Computed values

PbCuO2 (P4/nmm), -0.8% biaxial strain in the (001) plane; rev-vdW-DF2; out-of-plane strain ε⊥ for the (001) orientation 0.853 %
TiPdNi2Si4 (Pm, monoclinic), -3% isotropic strain within the (001) plane; LDA; out-of-plane strain ε⊥ for the (001) orientation 3.897 %
CuO (P42/mmc, tetragonal), -1.2% isotropic strain within the (001) plane; PBEsol; out-of-plane strain ε⊥ for the (001) orientation 0.943 %
ThPd2Si2 (I4/mmm, tetragonal), +2.4% isotropic strain within the (001) plane; r2SCAN; out-of-plane strain ε⊥ for the (001) orientation -2.492 %
potarite (PdHg) (P4/mmm, tetragonal), +3% isotropic strain within the (001) plane; PBE; out-of-plane strain ε⊥ for the (001) orientation -4.963 %
BCT-ZnO, +2% isotropic strain within the (001) plane; PBEsol; out-of-plane strain ε⊥ for the (001) orientation -2.046 %
TaWC2 (P4/mmm, tetragonal), -1.2% isotropic strain within the (001) plane; PBEsol; out-of-plane strain ε⊥ for the (001) orientation 0.436 %
ordered Hf0.5Ti0.5SiO4 (I-4m2, tetragonal), -2.4% isotropic strain within the (001) plane; PBE; out-of-plane strain ε⊥ for the (001) orientation 1.932 %